| compound | system | theory | remark | result |
|---|---|---|---|---|
| C interstitial near the amorphous Al2O3/amorphous InGaZn4O7 interface | 0.1 Å into the amorphous Al2O3 from interface 2, bonded to 2 O + 1 Zn at charge +3, bonded to 1 Ga + 1 O + 1 Zn at charge 0 | r2SCAN meta-GGA | one site in one model; one charge is only metastable; includes a wider rearrangement of the stack; the defect moves or rebonds away from this site; the same calculation in HSE06 missed its lab check | trap energy E_T − E_V for the +2/+1 transition, with respect to the a-InGaZn4O7 valence band 3.59 eV; trap energy E_T − E_V for the +2/0 transition, with respect to the a-InGaZn4O7 valence band 2.74 eV |
| aluminum on the hafnium site near the interface of a-HfO2 on a-InGaZn4O7 | 5-coordinated site (all O) in amorphous HfO2, 1.0 Å away from interface 1 | HSE06 hybrid DFT | one site in one model; a metastable level; this method missed its lab check | trap energy E_T − E_V for the 0/-1 transition, with respect to the a-InGaZn4O7 valence band 1.04 eV; trap depth below the conduction band of amorphous InGaZn4O7, 0/-1 transition 1.44 eV; trap energy E_T − E_V for the 0/-1 transition, with respect to the a-HfO2 valence band 0.77 eV; trap depth below the conduction band of amorphous HfO2, 0/-1 transition 4.78 eV |